Computed values

At the TM level, TiMoSeTe₃ [C2/m, no. 12] (remark: doubtful: it includes the strain energy of another functional's geometry) shows a ΔH_f of -0.57 eV atom⁻¹.

At the r2SCAN+rVV10 level, Rb₂PdF₃Br [Amm2, no. 38] (remark: doubtful: it includes the strain energy of another functional's geometry) shows a ΔH_f of -2.19 eV atom⁻¹.

At the N12 level, Ti₅GaSb₂ [I4/mcm, no. 140] (remark: doubtful: it includes the strain energy of another functional's geometry) shows a ΔH_f of -0.69 eV atom⁻¹.

At the HSE level, La4Si3 [I-43d] shows a ΔH_f of -0.77 eV atom⁻¹.

At the PET-MAD-S 1.6 (machine-learned potential) level, Ba4PbAt4 [C2/m] shows a ΔH_f of -1.59 eV atom⁻¹.

At the GGA-PBEsol level, Ti₃Rh₆SnGe₂ [Immm, no. 71] shows a ΔH_f of -0.80 eV atom⁻¹.

According to r2SCAN+D3(BJ)-ATM, Nb₅MoSn₂ [P-4m2, no. 115] has a ΔH_f of -0.23 eV atom⁻¹.

According to r²SCAN, β-WSi₂ has a ΔH_f of -0.23 eV atom⁻¹. In experiments on WSi2 (I4/mmm), the formation enthalpy is -91.8 kJ/mol, or -0.317 eV/atom.

At the r2SCAN+SOC level, Sc₂Sb [P4/nmm, no. 129] (remark: doubtful: it includes the strain energy of another functional's geometry) shows a ΔH_f of -0.91 eV atom⁻¹.

At the GGA-PBEsol level, Ni₂Al [Pnma, no. 62] shows a ΔH_f of -0.53 eV atom⁻¹.

According to DFT-LDA, Hf2Ag7Au [Amm2] has a ΔH_f of -0.03 eV atom⁻¹.

At the SevenNet-l3i5 (machine-learned potential) level, ScNb₂O₆ [P2₁/c, no. 14] shows a ΔH_f of -2.78 eV atom⁻¹.

According to MACE-MPA-0+D3(BJ) (machine-learned potential), PH4I [P4/nmm] has a ΔH_f of -0.26 eV atom⁻¹. Experiment gives PH4I (P4/nmm) a formation enthalpy of -16.7 kcal/mol (298 K).

According to GGA-PBEsol, PdAgSn₄ [P4/mmm, no. 123] has a ΔH_f of -0.21 eV atom⁻¹.

According to SevenNet-l3i5 (machine-learned potential), Sc₂Pd₅PtSi [Cm, no. 8] has a ΔH_f of -0.88 eV atom⁻¹.

At the DFT-LDA level, ordered Cs₁.₅K₀.₂₅Na₀.₂₅S [I-42m, no. 121] shows a ΔH_f of -1.12 eV atom⁻¹.

According to r²SCAN, RhCo4Pt3 [C2/m] has a ΔH_f of -0.07 eV atom⁻¹.

At the r²SCAN level, TiSnS3Se [Imm2] shows a ΔH_f of -0.92 eV atom⁻¹.

At the DFT-LDA level, La₈Sb₃As₂S₃ [C2/m, no. 12] shows a ΔH_f of -1.68 eV atom⁻¹.

According to PET-OMat-S (machine-learned potential), Ca₄MgCo₃S₈ [Fmm2, no. 42] has a ΔH_f of -1.18 eV atom⁻¹.

At the GGA-PBEsol level, LaYRu₂Si₂ [P4mm, no. 99] shows a ΔH_f of -0.82 eV atom⁻¹.

According to r²SCAN, Pd₄Cu₅ [I4/mmm, no. 139] has a ΔH_f of -0.08 eV atom⁻¹.

According to r²SCAN, Fe2CoNi3 [P-3m1] has a ΔH_f of 0.00 eV atom⁻¹.

At the RPA@r2SCAN level, InGe3 [I4/mmm] shows a ΔH_f of 0.44 eV atom⁻¹.